HSE06 on r2SCAN geometries gives an H atom (of a hydroxyl; nearest O at 0.967 and 2.22 Å; its O has In at 2.15 Å (which has 5 O), In at 2.22 Å (5 O), In at 2.44 Å (6 O)) at interstitial H (charge -1; as a hydroxyl; nearest metals In at 2.5 Å, In at 2.5 Å, In at 2.6 Å, In at 2.8 Å and In at 2.8 Å) in amorphous In$_2$O$_3$ (remark: such values missed their lab check, which had only other elements; a learned potential made the glass; it may ionize in a larger cell; metals trap two of the electrons, and in HSE06 such forms are almost never as stable as charge +1; includes a lasting rearrangement of the glass) a quadrupole coupling C_Q of ²H of 0.294 MHz and a field-gradient asymmetry η of 0.02. rev-vdW-DF2 gives the band of the C-H stretch of CH3 bonded to three Ru (one mode per cell) at the reacting site before the step Me* + H* → CH4 (earlier: CH4 dissociates at a bond to H) on clean Ru(0001) (1.0 nm² cell) a mean length of the stretching bonds of 1.115 Å. HSE06-D3(BJ)//r2SCAN+rVV10 gives the reaction Ga* + 3 F* + HCl(g) → GaF2Cl(g) + HF(g) at the added Ga atom (originally bonded to 6 F) on (01$\bar{1}$2) surface of GaF$_3$ with one extra GaF$_3$ unit (2.01 nm² cell) (remark: r2SCAN+rVV10 missed its lab check on which materials etch) an overall reaction energy per atom removed of 2.01 eV. r²SCAN gives an O atom (bonded to 3 In and 1 Zn; 3.99 Å from the defect) at an O vacancy (charge 0; the missing O was bonded to 1 In, 1 Ga and 2 Zn; nearest metals Ga at 1.7 Å, In at 1.9 Å, Zn at 2.4 Å, Zn at 2.9 Å and Zn at 2.9 Å) in amorphous In-Ga-Zn oxide (In:Ga:Zn = 3:1:2) (remark: such values missed their lab check; a learned potential made the glass; includes a lasting rearrangement of the glass) a quadrupole coupling C_Q of ¹⁷O of -1.45 MHz and a field-gradient asymmetry η of 0.78. scalar-relativistic LDA predicts that an isolated system of one neutral cesium atom and one neutral lanthanum atom (lowest electronic state found, head-on collision, by centre-of-mass energy) (remark: not checked against measurements) has a distance of closest approach (at 1000 eV) of 0.749 Å and a distance of closest approach (at 3000 eV) of 0.537 Å. HSE06 on r2SCAN+rVV10 geometries predicts that a bilayer of α-In2Se3 (fourfold side up) on α-In2Se3 (fourfold side down) in AbBcA BcAaB stacking (sites lettered from the bottom, anions in capitals) (remark: not checked against measurements) has a calculated band gap of 1.37 eV. rev-vdW-DF2 predicts that the reaction Rh(acac)(cod)* → Rh(cyclo[CH2CH2CHCHCH2CHCHCH])(acac)* + H* on Rh(111) (acac: acetylacetonate, cod: 1,5-cyclooctadiene) (remark: this method puts whole depositions too far uphill) has a reaction energy (each species adsorbed separately) of -0.28 eV. r2SCAN ΔSCF predicts that an In atom (with a share of the trapped electrons; neighbours O at 2.32, 2.37 and 2.51 Å; nearest metal Zn at 3.05 Å; 3.56 Å from the defect) at interstitial H (charge -1; as a hydroxyl; nearest metals Ga at 2.4 Å, In at 2.6 Å, Ga at 2.7 Å, Zn at 2.8 Å and In at 3.3 Å) in amorphous InGaZnO4 (remark: not checked against measurements; a learned potential made the glass; it may ionize in a larger cell; metals trap two of the electrons, and in HSE06 such forms are almost never as stable as charge +1; without the cell's charged background, about 0.2 eV higher per unit of positive charge) has a core-level In 3d binding-energy shift (relative to its element's mean in the defect-free film) of -0.31 eV. r²SCAN predicts that a Zn atom (neighbours O at 1.94, 2.01, 2.05 and 2.19 Å; H at 1.78 Å; nearest metal Ga at 2.90 Å; 1.78 Å from the defect) at interstitial H (charge 0; as H on metal; nearest metals Zn at 1.8 Å, Ga at 2.2 Å, In at 3.2 Å, In at 3.3 Å and Ga at 3.3 Å) in amorphous phase of In-Ga-Zn-O with 1:2:1 cation stoichiometry (remark: a learned potential made the glass; the structure isn't a minimum in HSE06; the isotropic part lacks core polarization; this form is never the stable one in HSE06) has an isotropic ⁶⁷Zn hyperfine coupling of -51.1 MHz, a principal ⁶⁷Zn hyperfine value (smallest in size) of -36.8 MHz, a principal ⁶⁷Zn hyperfine value (middle in size) of -52.3 MHz and a principal ⁶⁷Zn hyperfine value (largest in size) of -64.3 MHz. LDA on r2SCAN+rVV10 geometries gives a free-standing Hf$_{0.5}$Zr$_{0.5}$O$_2$ slab (parent phase: polar orthorhombic Pca21, orientation: (101), cation layers: 6) (polar axis c, Hf and Zr in alternate planes, with 3 H2O taken up on each face and 1 × (H⁺ taken off on the positive face and H⁺ added on the negative face) per 37 Å² cell) (remark: not checked against measurements) a surface energy (mean of both faces, relative to the crystal and free H2O at 0 K) of -0.45 J/m², an energy relative to the bulk monoclinic (P21/c) phase and free H2O at 0 K of -127.3 meV per cation, an energy of the crystal that it was cut from relative to the bulk monoclinic (P21/c) phase of 43.3 meV per cation and an energy change from the bare film (per cell, taking up H2O, negative if favorable) of -11.691 eV. r²SCAN gives O interstitial near the amorphous HfO$_2$/amorphous InGaZn$_4$O$_7$ interface (1.2 Å into the amorphous HfO2 from interface 1, bonded to 2 O at charge +2, bonded to 2 Hf + 1 Zn at charge -2) (remark: one site in one model; a metastable level in HSE06; the glass itself may hold the carrier; its depth differs with its charge; the same calculation in HSE06 missed its lab check) a transition level above valence band of amorphous InGaZn4O7 (+2/+1) of 0.52 eV. TASK on r2SCAN geometries predicts that heavily doped SiGe (F-43m) with 3.12% substitution of Ge by Ga ([Ga] = 7.3×10²⁰ cm⁻³) (ordered alloy, periodic array of neutral dopants, at the undoped r2SCAN lattice, no spin-orbit coupling) (remark: not checked against measurements) has a Fermi level below the valence band edge (undoped host with as many holes in rigid bands) of 0.329 eV and a density of states at the Fermi level (undoped host with as many holes in rigid bands) of 3.6e+21 per eV per cm³. r2SCAN on r2SCAN+rVV10 geometries predicts that intact adsorbed Hf(NMe2)4 on β-Si$_3$N$_4$ (0001) surface without adsorbates (coverage 0.67 per nm²) (remark: the surface is metastable, as it has a lower form; partly dissociated, with a bond stretched by over 18%) has a shift of the vacuum level by the adsorbate (relative to the adsorbate-free surface) of -1.33 eV. PBE0-D3(BJ)//ωB97X-D3(BJ) gives the gas-phase ion-pair formation e⁻ + Ge(dmamp)2 → Ge(dmamp)⁺ + dmamp⁻ + e⁻ (dmamp: 1-dimethylamino-2-methyl-2-propoxo) (remark: not checked against measurements) a thermochemical threshold energy at 0 K of 7.30 eV. r2SCAN with semicore states gives an In atom (bonded to 6 O at 2.15 to 2.33 Å) in amorphous indium-gallium oxide (3:1 In:Ga) (defect-free, quenched sample 1) (remark: such values missed their lab check, which had only other elements; a learned potential made the glass) a quadrupole coupling C_Q of ¹¹⁵In of 171 MHz. r2SCAN+rVV10 predicts that Hf$_{0.5}$Zr$_{0.5}$O$_2$:Mg (Pca2₁, 3.12% cation-site substitution, 1.56% of O sites vacant for charge balance) ((111) film at -3% biaxial strain, one quasi-random Zr16Hf15MgO63 cell) (remark: not checked against measurements) has a calculated band gap (counting any defect levels) of 4.15 eV. LC-ωPBE-D3(BJ)/SMD//B3LYP-D4 gives the breaking of the Al-N bond in [Al(OH)$_3$-NH$_2$]⁻ (a model cluster for AlN under alkaline conditions) by HF in aqueous solution (3 further explicit waters, etchant at 1 mol/L, a path on which the metal first binds the new group) (remark: this method missed its lab check; includes the metal's uptake of water; the metal may hold too few waters) a Gibbs energy of the reactant complex relative to the separated reactants (25 °C) of -66.7 kJ/mol, a Gibbs energy of the first transition state relative to the separated reactants (Al-F forms, 25 °C) of -60.7 kJ/mol, a Gibbs energy of the intermediate relative to the separated reactants (with the bond whole and a new group other than water on the metal, 25 °C) of -106.7 kJ/mol, a Gibbs energy of the second transition state relative to the separated reactants (Al-N breaks, 25 °C) of -90.5 kJ/mol and a Gibbs energy of the product complex relative to the separated reactants (25 °C) of -100.6 kJ/mol. PBEsol on rescaled r2SCAN geometries gives a free-standing 1.04 nm thick (100) film of ruthenium aluminide in Pm$\bar{3}$m (7 atomic layers, both faces Al-terminated, 300 K, current along [010]) (remark: not checked against measurements) a ballistic conductance per width of 10.8 G₀/nm, a ballistic conductance per cross-sectional area of 0.806 ×10¹⁵ S/m², a ratio to the bulk's ballistic conductance per area of 0.630 and a ratio to the bulk's conductivity (at the same constant relaxation time) of 0.584. PBEsol + transition-state theory with r2SCAN vibrations predicts that the aluminum vacancy on the (10$\bar{1}$)-oriented surface of P21/m-structured AuAl terminated by both Al and Au atoms (ideal cut, lowest-energy termination, cell with β = 92°) (remark: the same calculation in r2SCAN missed its lab check on pure metals' adatoms; a lower path may exist; a lower form of the defect may exist; may depend on the cell's size; this ideal face wouldn't be stable in equilibrium) has a log10 of the defect's own diffusion coefficient in cm²/s at 300 °C (across [010]) of -12.1, a log10 of the surface mass-transport diffusivity δD in cm³/s at 100 °C (across [010], stoichiometric crystal) of -35.8, a log10 of the surface mass-transport diffusivity δD in cm³/s at 300 °C (across [010], stoichiometric crystal) of -26.6 and a log10 of the surface mass-transport diffusivity δD in cm³/s at 400 °C (across [010], stoichiometric crystal) of -24.1. HSE predicts that substitutional iron on the gallium site complexed with hydrogen at an interstitial site in wurtzite gallium nitride (charge 0, spin 2, about Cs symmetry, nucleus: N with 3 Ga at 1.92 to 1.94 Å and 1 Fe at 1.94 Å, 1.94 Å from the atom with the most spin) has an isotropic ¹⁴N hyperfine coupling a of 2.30 MHz, an axial ¹⁴N hyperfine coupling b (A∥ = a + 2b) of 0.51 MHz, a quadrupole coupling eQVzz/h of ¹⁴N of -1.29 MHz, a field-gradient asymmetry η of 0.03, a net spin on the atom (in its Voronoi cell) of 0.102 electrons and a net s spin on the atom (in its PAW sphere) of 0.003 electrons. PBEsol ΔSCF on r2SCAN+rVV10 geometries gives a Br atom (bonded to Si of the surface) of reacted HBr (split into Br (on Si) and H (on Si)) on bare Si(100), with buckled dimers (p(2×2)) (coverage 0.85 per nm²) (remark: its lab check passed, but had no case like this; other products may be lower) a core-level Br 3d5/2 binding energy (from the vacuum level of the adsorbate-free surface, calibrated to one measured line) of 74.14 eV. harmonic transition-state theory on RPBE//rev-vdW-DF2 gives the reaction CH3CH2CH2CH3* → CH3CH2CH2CH2* + H* on Si-terminated C49-TiSi2(021) (axes a < c < b) (remark: the reactant is unbound in this method, so this means little) a log10 of the forward rate constant in s⁻¹ (200 °C) of -8.3, a log10 of the forward rate constant in s⁻¹ (300 °C) of -4.9 and a log10 of the forward rate constant in s⁻¹ (400 °C) of -2.5. r2SCAN on r2SCAN+rVV10 geometries gives intact adsorbed HfCl4 on bare (110) face of InP (coverage 0.68 per nm²) a shift of the vacuum level by the adsorbate (relative to the adsorbate-free surface) of 0.46 eV. rev-vdW-DF2//r2SCAN+rVV10 predicts that the reaction RuO4 → RuO3* + O* at a full inhibitor layer of HCOOH (bound by HCOOH → CHO2* + ½ H2; 6.7 per nm²), less one molecule per cell, on clean Cu(111) (1.48 nm² cell) (remark: not checked against measurements; from a constrained structure, not a true saddle; its electronic state is in doubt; the inhibitors move aside, over an unknown barrier) has a transition-state energy (relative to the separated reactants) of -0.79 eV, an activation barrier (from the adsorbed state) of 0.95 eV and a shift of the transition-state energy by the inhibitor (inhibited less uninhibited surface, each at its best site) of 1.00 eV.